{"compound": "zirconium at the (10-11)[1-210] symmetric tilt grain boundary in hcp ruthenium", "system": "solute coverage of one atom per 0.66 nm²", "method": "r2SCAN", "remark": "not checked against measurements", "free-surface segregation energy from a substitutional site in bulk Ru (negative if bound) (solute at its most stable site on either fracture surface) [eV]": -1.59}
{"compound": "Ru(0001)/β-Si3N4(0001) CSL heterointerface containing Ag", "system": "1 solute per 1.58 nm², 25:3 surface unit cell match, twist angle 30°, Si3N4 strain 2.6% and 2.6%", "method": "r2SCAN", "remark": "not checked against measurements; an idealized interface, with no sites tried inside the Si3N4; may not be fully relaxed; includes a transfer of charge that parted faces wouldn't have", "free-surface segregation energy from a substitutional site in bulk Ru (negative if bound) (solute on the Si3N4 fracture surface) [eV]": -1.34}
{"compound": "Ti at the coincidence interface of Ru(0001) with Si-terminated 3C-SiC(111)", "system": "one solute atom per 0.76 nm², matched at 4:3 surface cells, rotated by 30°, SiC strained by 1.4% and 1.4%", "method": "r2SCAN", "remark": "not checked against measurements; an idealized interface, with no sites tried inside the SiC; a lower, rearranged form on a fracture surface isn't counted; includes a transfer of charge that parted faces wouldn't have", "free-surface segregation energy from a substitutional site in bulk Ru (negative if bound) (solute on the SiC fracture surface) [eV]": 0.79}
{"compound": "Ta at the Ru(0001)/TiN(111) coincidence interface with N-terminated TiN", "system": "1 solute per 1.01 nm², 16:13 surface unit cell match, twist angle 13.9°, TiN strain 0.3% and 0.3%", "method": "r2SCAN", "remark": "not checked against measurements; an idealized interface, with no sites tried inside the TiN", "free-surface segregation energy from a substitutional site in bulk Ru (negative if bound) (solute on the TiN fracture surface) [eV]": -1.45}
{"compound": "Ti at the coincidence interface of Ru(0001) with bcc Ta(110)", "system": "one solute per 0.76 nm² of interface, lattice-matched at 6:5 surface cells with a 19.5° twist, mismatch strain of 0.2% and -1.8% taken up by Ta", "method": "r2SCAN", "remark": "not checked against measurements; an idealized interface, with no sites tried inside the Ta; the conductor would break within itself first", "free-surface segregation energy from a substitutional site in bulk Ru (negative if bound) (solute on the Ru fracture surface) [eV]": -0.47}